Calculated properties

r2SCAN predicts that Y$_{2}$Pd$_{6}$Sb$_{3}$ (space group P$\bar{6}$2m) has a shear modulus G of 24.4 GPa, a modulus of elasticity of 67.9 GPa, a Poisson's ratio of 0.39, a volumetric mass density of 8.67 g cm⁻³, a bulk modulus (K) of 105 GPa and a universal anisotropic index of 0.48.
r2SCAN gives Ni$_{2}$InGe (space group P2$_{1}$/m) a shear modulus G of 48.9 GPa, a modulus of elasticity of 130 GPa, a Poisson's ratio of 0.33, a volumetric mass density of 8.35 g cm⁻³, a bulk modulus (K) of 122 GPa and a universal anisotropic index of 0.74.
r2SCAN gives SrNiCu (space group P-6m2) a shear modulus G of 28.9 GPa, a modulus of elasticity of 75.0 GPa, a Poisson's ratio of 0.30, a volumetric mass density of 5.58 g cm⁻³, a bulk modulus (K) of 59.4 GPa and a universal anisotropic index of 0.11.
r2SCAN predicts that LaCu$_{6}$Ge$_{2}$ (space group P4/mmm) has a shear modulus G of 51.4 GPa, a modulus of elasticity of 134 GPa, a Poisson's ratio of 0.30, a volumetric mass density of 8.05 g cm⁻³, a bulk modulus (K) of 113 GPa and a universal anisotropic index of 0.76.
r2SCAN gives MgZrRuRh (space group P4mm) a shear modulus G of 70.9 GPa, a modulus of elasticity of 184 GPa, a Poisson's ratio of 0.30, a volumetric mass density of 8.20 g cm⁻³, a bulk modulus (K) of 151 GPa and a universal anisotropic index of 0.18.
r2SCAN+rVV10 gives C11H21O2P (space group P-1) a shear modulus G of 5.2 GPa, a modulus of elasticity of 13.4 GPa, a Poisson's ratio of 0.29, a volumetric mass density of 1.24 g cm⁻³, a bulk modulus (K) of 10.0 GPa and a universal anisotropic index of 1.3.
r2SCAN gives Y$_{5}$ScSe$_{6}$ (space group C2/m) a shear modulus G of 37.0 GPa, a modulus of elasticity of 96.7 GPa, a Poisson's ratio of 0.31, a volumetric mass density of 5.72 g cm⁻³, a bulk modulus (K) of 84.3 GPa and a universal anisotropic index of 3.8.
r2SCAN predicts that La3Ni2Ru2P4 (space group P-3m1) has a shear modulus G of 53.9 GPa, a modulus of elasticity of 142 GPa, a Poisson's ratio of 0.31, a volumetric mass density of 6.89 g cm⁻³, a bulk modulus (K) of 127 GPa and a universal anisotropic index of 0.27.
r2SCAN gives ordered Nb$_{2}$W$_{0.5}$Mo$_{2.5}$ (space group P4/mmm) a shear modulus G of 90.6 GPa, a modulus of elasticity of 241 GPa, a Poisson's ratio of 0.33, a volumetric mass density of 10.4 g cm⁻³, a bulk modulus (K) of 238 GPa and a universal anisotropic index of 0.59.
r2SCAN gives Sr$_{2}$TiPd$_{3}$As$_{4}$ (space group P$\bar{4}$m2) a shear modulus G of 30.7 GPa, a modulus of elasticity of 82.6 GPa, a Poisson's ratio of 0.35, a volumetric mass density of 6.91 g cm⁻³, a bulk modulus (K) of 89.8 GPa and a universal anisotropic index of 0.20.
r2SCAN gives PtAuIn$_{4}$ (space group P4/mmm) a shear modulus G of 28.9 GPa, a modulus of elasticity of 78.2 GPa, a Poisson's ratio of 0.35, a volumetric mass density of 10.4 g cm⁻³, a bulk modulus (K) of 89.5 GPa and a universal anisotropic index of 0.07.
r2SCAN predicts that Nb$_{2}$RuAl$_{3}$ (space group P6$_{3}$/mmc) has a shear modulus G of 99.0 GPa, a modulus of elasticity of 251 GPa, a Poisson's ratio of 0.27, a volumetric mass density of 6.59 g cm⁻³, a bulk modulus (K) of 179 GPa and a universal anisotropic index of 0.10.
r2SCAN+rVV10 predicts that C$_{22}$H$_{24}$Cd$_{2}$N$_{10}$O$_{12}$S$_{2}$ (space group P$\bar{1}$) has a shear modulus G of 5.1 GPa, a modulus of elasticity of 13.6 GPa, a Poisson's ratio of 0.33, a volumetric mass density of 2.00 g cm⁻³, a bulk modulus (K) of 10.6 GPa and a universal anisotropic index of 3.5.
r2SCAN+rVV10 predicts that GaAl4Sb5 (space group Imm2) has a shear modulus G of 32.7 GPa, a modulus of elasticity of 82.4 GPa, a Poisson's ratio of 0.26, a volumetric mass density of 4.50 g cm⁻³, a bulk modulus (K) of 57.1 GPa and a universal anisotropic index of 0.46.
r2SCAN+U gives CaMn$_{3}$O(PO$_{4}$)$_{3}$ (space group P2$_{1}$/m) a shear modulus G of 45.5 GPa, a modulus of elasticity of 117 GPa, a Poisson's ratio of 0.28, a volumetric mass density of 3.61 g cm⁻³, a bulk modulus (K) of 68.6 GPa and a universal anisotropic index of 2.2.
r2SCAN gives Ba$_{2}$Pt$_{4}$ZnGa$_{3}$ (space group P$\bar{4}$m2) a shear modulus G of 18.2 GPa, a modulus of elasticity of 51.4 GPa, a Poisson's ratio of 0.41, a volumetric mass density of 10.6 g cm⁻³, a bulk modulus (K) of 92.4 GPa and a universal anisotropic index of 5.9.
r2SCAN predicts that Ag2GaS3 (space group Imm2) has a shear modulus G of 15.8 GPa, a modulus of elasticity of 43.9 GPa, a Poisson's ratio of 0.39, a volumetric mass density of 4.83 g cm⁻³, a bulk modulus (K) of 63.2 GPa and a universal anisotropic index of 1.3.
r2SCAN predicts that ScRhIn5 (space group P4/mmm) has a shear modulus G of 35.3 GPa, a modulus of elasticity of 92.9 GPa, a Poisson's ratio of 0.31, a volumetric mass density of 7.86 g cm⁻³, a bulk modulus (K) of 83.1 GPa and a universal anisotropic index of 0.16.
r2SCAN+rVV10 predicts that Ba$_{4}$LaS$_{5}$ (space group I4/m) has a shear modulus G of 29.6 GPa, a modulus of elasticity of 74.9 GPa, a Poisson's ratio of 0.26, a volumetric mass density of 4.59 g cm⁻³, a bulk modulus (K) of 53.1 GPa and a universal anisotropic index of 1.2.
r2SCAN predicts that ordered Mg$_{2}$IrGe$_{0.5}$Si$_{0.5}$ (space group P$\bar{6}$m2) has a shear modulus G of 70.6 GPa, a modulus of elasticity of 176 GPa, a Poisson's ratio of 0.24, a volumetric mass density of 7.14 g cm⁻³, a bulk modulus (K) of 107 GPa and a universal anisotropic index of 0.29.
r2SCAN gives MgAg6Ga2 (space group C2/m) a shear modulus G of 20.4 GPa, a modulus of elasticity of 56.9 GPa, a Poisson's ratio of 0.39, a volumetric mass density of 8.77 g cm⁻³, a bulk modulus (K) of 89.7 GPa and a universal anisotropic index of 5.3.
r2SCAN gives SrCoZn$_{3}$ (space group Pm$\bar{3}$m) a shear modulus G of 28.5 GPa, a modulus of elasticity of 74.5 GPa, a Poisson's ratio of 0.31, a volumetric mass density of 5.72 g cm⁻³, a bulk modulus (K) of 64.8 GPa and a universal anisotropic index of 4.7.
r2SCAN gives Sc$_{2}$Mg$_{2}$Ru (space group I4/mmm) a shear modulus G of 38.2 GPa, a modulus of elasticity of 95.8 GPa, a Poisson's ratio of 0.25, a volumetric mass density of 3.86 g cm⁻³, a bulk modulus (K) of 59.4 GPa and a universal anisotropic index of 2.1.
r2SCAN gives TaNb$_{14}$Mo (space group P4/mmm) a shear modulus G of 21.3 GPa, a modulus of elasticity of 61.6 GPa, a Poisson's ratio of 0.44, a volumetric mass density of 9.17 g cm⁻³, a bulk modulus (K) of 181 GPa and a universal anisotropic index of 5.6.